## scandium sesquiselenide [#148]
DFT-r2SCAN results
electric field gradient V_zz at Se: -4.03 ×10²¹ V/m²
(V_xx − V_yy)/V_zz at the Se site: 0.76